Computed values

[WC] Hf2CSi [Imm2]: density of states within about 0.4 eV of the Fermi level = 0.655 states/eV per atom
[GGA-PBE] In2GaPAs2 [Imm2], Ti_In (next to 4 As), 1 in 10: lattice constant a = 4.158 Å, lattice constant b = 4.188 Å, lattice constant c = 18.11 Å, mean distance from the doped site to its 4 nearest neighbours = 2.515 Å, change in volume per atom = -1.112 %
[rev-vdW-DF2] BaPbN2C2S2Cl2 [Pm]: energy of mixing from BaNCSCl and PbNCSCl in the P21/m structure = 7.478 meV/atom
[GGA-PBEsol] K4PtNiH4 [P4/mmm], (110)-oriented surface, 8.5 Å film: distance between the film's outermost nuclei = 5.747 Å, shortest distance between two atoms = 1.564 Å
[GGA-PBE] TiSn3O8 [Cmmm], neutral Sn vacancy (site 2 of 2), 24-atom cell, from the pure elements: defect formation energy = 9.67 eV
[GGA-PBEsol] BaZn2Sn2 [P4/nmm], (100)-oriented surface, 4.7 Å film: density of states within about 0.2 eV of the Fermi level = 0.391 states/eV per atom
[rSCAN] AlGaAs2 [Cm], (010)-oriented surface, 9.9 Å film: electron affinity = 3.90 eV
[GGA-PBE] RuAl2 [I4/mmm], Al_Ru[0], 27-atom cell, Ru-rich: defect formation energy = 3.51 eV
[GGA-PBEsol] chalcopyrite CuGaSe2, (110)-oriented surface, 4.0 Å film: ionization potential = 5.61 eV
[GGA-PBE] LaNiZn [P-62m], (10-10)-oriented surface, 18.5 Å film: density of states within about 0.2 eV of the Fermi level = 0.747 states/eV per atom
[PBE+D3(BJ)] Ge3Si3N8 [P31c], Sb substituting for Si, 1 in 6 (remark: doubtful: it includes the strain energy of another functional's geometry): substitution energy = 6.69 eV
[GGA-PBE] TiTa2NbC4 [R3m]: lowest optical phonon at the zone centre (negative if imaginary) = 97.63 cm⁻¹
[PBE+D3(BJ)] MgZnBr4 [C2/m]: bulk modulus = 21 GPa
[PBEsol+D3] InGa2P3 [P3m1], (11-20)-oriented surface, 3.9 Å film (remark: doubtful: it includes the strain energy of another functional's geometry): surface energy = 0.77 J/m²
[PET-OMat-S (machine-learned potential)] Mo4S3Te5 [Pm], Mo_i[0], 24-atom cell, from the pure elements (remark: doubtful: it includes the strain energy of another functional's geometry): defect formation energy = 3.31 eV
[SevenNet-l3i5 (machine-learned potential)] GaInSb2 [P3m1], (11-20)-oriented surface, 4.5 Å film: surface energy = 0.29 J/m²
[GGA-PBE] PdNiGe2 [P21/m], (010)-oriented surface, 7.1 Å film: work function = 4.47 eV
[r²SCAN] Ti3Co3Ge2Si [P3], Al_Ge (next to 6 Co and 3 Ti), 1 in 6: density of states within about 0.4 eV of the Fermi level = 0.656 states/eV per atom
[PBE+D4] NaCl-type LiH, (110)-oriented surface, 7.0 Å film: ionization potential = 4.17 eV
[GGA-PBEsol] Co2PtPd [Pmmm], (110)-oriented surface, 6.5 Å film: density of states within about 0.2 eV of the Fermi level = 1.201 states/eV per atom, spin polarisation near the Fermi level = -76.58 %, largest spin moment on one atom = 2.008 μB
[LDA] hexagonal close-packed Ti, (11-20)-oriented surface, 10.3 Å film (remark: doubtful): density of states within about 0.2 eV of the Fermi level = 1.212 states/eV per atom
[r2SCAN+rVV10] LaRu2P2 [I4/mmm], (101)-oriented surface, 3.8 Å film: work function = 4.47 eV
[r²SCAN] monoclinic InTaO4, (001)-oriented surface, 5.2 Å film: ionization potential = 7.18 eV
[r²SCAN] GaAl2As2P [P3m1], (11-20)-oriented surface, 5.9 Å film: electron affinity = 4.92 eV
[GGA-PBEsol] Rb2Mg2Br3I3 [P-6m2]: hole mass (harmonic mean over directions) = 0.931 m_e, elastic constant C11 = 23.68 GPa, elastic constant C12 = 9.00 GPa, elastic constant C13 = 4.57 GPa, elastic constant C33 = 33.49 GPa, elastic constant C44 = -2.92 GPa
[HSE06@PBE] Pb3SSeTe [P3m1], (11-20)-oriented surface, 10.9 Å film: ionization potential = 4.83 eV
[GGA-PBEsol] Si2CO6 [C2]: lattice constant a = 7.565 Å, lattice constant b = 4.836 Å, lattice constant c = 5.086 Å
[PBE+D3(BJ)] PtSTe [P3m1], Sb_S, 11.1% Sb (remark: doubtful): density of states within about 0.4 eV of the Fermi level = 0.284 states/eV per atom
[LDA] rhombohedral WS2, free-standing 2D crystal, 1 layer: electron affinity = 4.04 eV
[r²SCAN] Ge3SiO8 [P2/m]: energy of formation = -2.06 eV per atom
[GGA-PBE] cubic BP, (110)-oriented surface, 9.6 Å film (remark: doubtful: it includes the strain energy of another functional's geometry): surface energy = 2.02 J/m²
[LDA] ScCdInO4 [R3m], (11-20)-oriented surface, 8.7 Å film: ionization potential = 5.85 eV